DFT results

O-covered Mo(110) (0.50 ML, threefold sites, 2×1), surface Mo atom (bonded to O and 10 Mo, and to Cl of the adsorbate; 1.1 Å below the adsorbate-free surface's top heavy atom; one of 2 alike) beside intact adsorbed MoCl5, θ = 0.89 nm⁻² / r2SCAN+rVV10 (remark: partly dissociated, with a bond stretched by over 18%; at best metastable, as a reacted form is lower) / bond length d(Mo-O): 2.07 Å / shortest Mo–Mo bond: 2.62 Å / upper end of the Mo–Mo bond-length range: 3.22 Å / distance from surface Mo to the bonded Cl atom of the adsorbate: 2.65 Å